DFT results

Pd4La3P4 (Immm) was studied in r²SCAN, where its colour parameter a* equals 1 and its b* equals 5.

Ni2HoGe2 (I4/mmm) was studied in r²SCAN, where its colour parameter a* equals 2.

Within r²SCAN, HoRh (Pm-3m) is found to have a colour parameter a* of 8.

Within r²SCAN, AlGaIr4Sc2 (P4/mmm) is found to have a colour parameter a* of -7.

Within r²SCAN, Pt3Ge2 (Pnma) is found to have a b* of 3.

Zn3Pd2La (P6/mmm) was studied in r²SCAN, where its colour parameter a* equals 9.

Co4Fe3Ge2 (P-3m1) was studied in r²SCAN, where its chroma (C*_ab) equals 5.

Within r²SCAN, Ru3Si (P4/mmm) is found to have a chroma (C*_ab) of 8.